formula; symmetry; case; theory; remark; result
gaseous Co(CO)(NO)(OH2); -; name: aqua(carbonyl)(nitrosyl)cobalt; PBE0-D3(BJ)//ωB97X-D3(BJ); "not checked against measurements; not a one-electron transition, so may not be a spectrum's first strong band"; anion vertical detachment energy (the anion is in loosely held pieces) 2.42 eV
beta-Ga2O3; C2/m; S on O's site, threefold (two octahedral Ga neighbors) O site, neutral, 1e20 defects/cm³, averaged over directions; PBEsol (partly with r2SCAN force constants) + T-matrix and Boltzmann transport; the same calculation in r2SCAN missed its lab check; "lattice thermal conductivity at 200 K 25.5 W/(m K); lattice thermal conductivity at 400 K 11.6 W/(m K); lattice thermal conductivity at 600 K 7.58 W/(m K)"
gas-phase silylation Cu(dmap)2 + SiH4 → Cu(SiH3)(dmap) + Hdmap; -; Hdmap: 1-dimethylamino-2-propanol, dmap: 1-dimethylamino-2-propoxide; transition-state theory with Eckart tunneling on PBE0-D3(BJ)//ωB97X-D3(BJ); not checked against measurements; "log10 of the rate constant in cm³ molecule⁻¹ s⁻¹ (100 °C, high-pressure limit) -24.2; log10 of the rate constant in cm³ molecule⁻¹ s⁻¹ (200 °C, high-pressure limit) -21.8; log10 of the rate constant in cm³ molecule⁻¹ s⁻¹ (300 °C, high-pressure limit) -20.2; log10 of the rate constant in cm³ molecule⁻¹ s⁻¹ (400 °C, high-pressure limit) -19.0"
one Cd atom dissolved in the fluorosilicate dielectric (SiOF) with 7% F; -; charge 0, mean over cells' lowest sites; DFT-r2SCAN; "not checked against measurements; the glass is a bond-switching model"; "solution energy (against bulk Cd) 1.01 eV; solution energy (against a free Cd atom) -0.06 eV"